Q: What does rev-vdW-DF2 give for the reaction MoI4(g) + 2 H2O(g) → Mo(s) + O2(g) + 4 HI(g) (remark: this method missed its lab check, putting depositions too far uphill)?
A: The ΔE_rxn (electronic) is 5.79 eV, the reaction free energy at 200 °C with each gas at 1 bar is 4.18 eV, the reaction free energy at 300 °C with each gas at 1 bar is 3.95 eV and the reaction free energy at 400 °C with each gas at 1 bar is 3.71 eV.

Q: What does RPBE//rev-vdW-DF2 give for the reaction 4 AlH3(N(CH3)3)(g) + RuOF4(g) → Ru(s) + 4 AlF(g) + 4 N(CH3)3(g) + 5 H2(g) + H2O(g) (remark: this method missed its lab check, putting depositions too far uphill)?
A: The ΔE_rxn (electronic) is -5.18 eV, the reaction free energy at 200 °C with each gas at 1 bar is -11.18 eV, the reaction free energy at 300 °C with each gas at 1 bar is -12.38 eV and the reaction free energy at 400 °C with each gas at 1 bar is -13.57 eV.